At the PET-OMat-S (machine-learned potential) level, a (101̄1)-oriented surface of Y₄Pd₂Ag [R3̄m, No. 166] (t_film = 8.4 Å) shows a γ_surf of 0.73 J/m2.

At the r2SCAN+SOC level, a (100)-oriented surface of Ni₂AgSn [Ama2, No. 40] (t_film = 8.8 Å) (remark: doubtful: it includes the strain energy of another functional's geometry) shows a γ_surf of 0.99 J/m2.

At the LDA level, a (001)-oriented surface of PbSnSe₂ [P4/nmm, No. 129] (t_film = 12.1 Å) (remark: doubtful: it includes the strain energy of another functional's geometry) shows a γ_surf of 0.29 J/m2.

According to r2SCAN+SOC, a (100)-oriented surface of Ta₈Rh [I4/mmm, No. 139] (t_film = 9.7 Å) (remark: doubtful: it includes the strain energy of another functional's geometry) has a γ_surf of 3.23 J/m2.

At the r2SCAN level, a (100)-oriented surface of IrBiS [Pca2₁, No. 29] (t_film = 6.1 Å) shows a γ_surf of 0.89 J/m2.

According to LDA, the (11-20) surface of Zr2AlC [R-3m] (4.9 Å film) (remark: doubtful: it includes the strain energy of another functional's geometry) has a γ_surf of 2.38 J/m2.

At the EAM (force field) level, the (100) surface of Ag4Cu3 [C2/m] (9.4 Å film) shows a γ_surf of 1.05 J/m2.

According to r2SCAN+D3(BJ)-ATM, a (100)-oriented surface of Ag₂Zn₈Ga [C2/m, No. 12] (t_film = 6.7 Å) has a γ_surf of 1.13 J/m2.

According to PBEsol, a (110)-oriented surface of SrScCuSSe₂ [Cmcm, No. 63] (t_film = 3.7 Å) has a γ_surf of 0.77 J/m2.

At the LDA level, a (010)-oriented surface of TiCoAs [Pnma, No. 62] (t_film = 7.3 Å) (remark: doubtful: it includes the strain energy of another functional's geometry) shows a γ_surf of 2.56 J/m2.

At the EAM (force field) level, a (0001)-oriented surface of MoPt₃Ni₃ [P6₃/m, No. 176] (t_film = 4.3 Å) shows a γ_surf of 2.21 J/m2.

At the CHGNet 0.3.0 (machine-learned potential) level, a (112̄0)-oriented surface of hexagonal Gd₂O₂S [P3̄m1, No. 164] (t_film = 7.6 Å) shows a γ_surf of 0.80 J/m2.

According to r2SCAN+D3(BJ), a (010)-oriented surface of InAl₂N₃ [Cc, No. 9] (t_film = 14.6 Å) has a γ_surf of 2.31 J/m2.

At the PET-OMAD-S (machine-learned potential) level, the (100) surface of V8Ir [I4/mmm] (13.3 Å film) shows a γ_surf of 3.05 J/m2.

At the LDA level, a (101̄0)-oriented surface of Ti₃Mo₃Ge₂Si [P6̄2m, No. 189] (t_film = 6.0 Å) (remark: doubtful: it includes the strain energy of another functional's geometry) shows a γ_surf of 2.43 J/m2.

At the PBEsol level, the (001) surface of YbNi4P2 [P42/mnm] (8.8 Å film) shows a γ_surf of 2.07 J/m2.

At the MACE-MPA-0 (machine-learned potential) level, a (110)-oriented surface of Rb₂TcCl₂I₄ [C2/m, No. 12] (t_film = 12.2 Å) shows a γ_surf of 0.02 J/m2.

At the r2SCAN level, a (112̄0)-oriented surface of LaZnPS [R3̄m, No. 166] (t_film = 10.8 Å) shows a γ_surf of 0.53 J/m2.

According to MACE-MPA-0 (machine-learned potential), a (110)-oriented surface of PtNi₂CuAl₄ [P4mm, No. 99] (t_film = 8.2 Å) has a γ_surf of 1.21 J/m2.

According to HSE06, a (010)-oriented surface of CuMnBiSe₃ [P2₁/m, No. 11] (t_film = 7.8 Å) (remark: not the ground state; doubtful: it includes the strain energy of another functional's geometry) has a γ_surf of 0.14 J/m2.

According to PET-OMat-S (machine-learned potential), a (112̄0)-oriented surface of ilmenite NiTiO₃ [R3̄, No. 148] (t_film = 5.0 Å) (remark: not the ground state) has a γ_surf of 1.28 J/m2.

At the LDA level, the (110) surface of Na2LiCoH6 [Fm-3m] (4.9 Å film) (remark: doubtful: it includes the strain energy of another functional's geometry) shows a γ_surf of 0.69 J/m2.

At the AM05 level, a (010)-oriented surface of NaLiZnSe₂ [C2/m, No. 12] (t_film = 4.0 Å) (remark: doubtful: it includes the strain energy of another functional's geometry) shows a γ_surf of 0.44 J/m2.

According to r2SCAN, a (100)-oriented surface of ZrMoGe [Pnma, No. 62] (t_film = 14.0 Å) has a γ_surf of 2.77 J/m2.